Simulation summary

Crystal; Space group; Case; Theory; Remark; Result
cubic ruthenium aluminide; No. 221; kink in a step parallel to the [11̄1] direction on the (110) facet, unreconstructed vicinal (10 7 2̄) surface, kink spacing 12.0 Å, terrace width 8.9 Å, kink with 0.5 extra Al atoms relative to bulk and terraces, Al atom with 9 neighbours within 3.09 Å; PBEsol; -; "outward displacement from the bulk site (normal to the vicinal surface) -0.08 Å; mean change in its bond lengths from the bulk -0.7 %"
sapphire (aluminum oxide); -; Al-site Ru, charge 0, spin 1/2, about C3 symmetry, nucleus: Ru with 6 O at 2.00 to 2.03 Å, part of the defect and with the most spin; PBEsol on HSE06 geometries; -; net spin on the atom (in its Voronoi cell) 0.772 electrons
cubic lithium fluoride; No. 225; sheared along [112̄] on (111), cell otherwise free to relax; r²SCAN; "not checked against measurements; approximate; only a few wavevectors were tested"; "true stress at the first instability (by a soft phonon) 8.90 GPa; engineering shear strain at the first instability 17.9 %"
Pd2Si; P-62m; Fe on Pd's site, the lowest of the inequivalent sites, rich limits set by the pure elements or spontaneous vacancies, ignoring other compounds; r²SCAN; not checked against measurements; "solution energy (Pd-rich, Fe from bulk Fe) 1.21 eV; solution energy (Si-rich, Fe from bulk Fe) 0.18 eV"
H interstitial near the amorphous Al₂O₃/monolayer MoS₂ interface; -; 0.4 Å into the monolayer MoS2 from interface 2, bonded to 1 S at charge +1, bonded to 1 S at charge -1; HISS; "one site in one model; the same calculation in HSE06 missed its lab check"; "transition level above valence band of monolayer MoS2 (+1/0) 1.54 eV; transition level above valence band of monolayer MoS2 (0/-1) 1.89 eV"
the reaction CHCHCHCCH* → CHCCH* + C2H2* on Co/Si-terminated CoSi2(110); -; -; harmonic transition-state theory on RPBE//rev-vdW-DF2; -; "log10 of the forward rate constant in s⁻¹ (200 °C) -5.5; log10 of the forward rate constant in s⁻¹ (300 °C) -2.3; log10 of the forward rate constant in s⁻¹ (400 °C) 0.0; log10 of the backward rate constant in s⁻¹ (300 °C, per site at unit coverages) 2.4"
bixbyite indium(III) oxide; -; Sn–vacancy defect pair (Sn_In–V_In), In sites: CN = 6 to O, d_avg = 2.18 Å, and CN = 6 to O, d_avg = 2.19 Å, M = 1 μB (q = -1), 0 μB (q = -2), metastable at q = -2; HSE06; "one charge is never the lowest (negative U); the host also self-traps holes; such barriers missed their lab check, and real ones can be far lower"; Marcus capture barrier (hole capture at charge -2) 0.10 eV
GaN(11̄00) with an overlayer of SiO₂; -; "N atom (bonded to 3 Ga at 1.85 Å; 0.0 Å from the defect's centre; 0.8 Å into the GaN from the interface) at an N dangling bond (backed by three Ga) (charge -1; 0.8 Å into the GaN from the interface) in a stack"; r2SCAN ΔSCF on HSE06 geometries; "atoms' shifts narrowly missed their lab check; one small model of the interface"; core-level N 1s binding-energy shift (relative to the mean line inside the GaN without the defect) -1.78 eV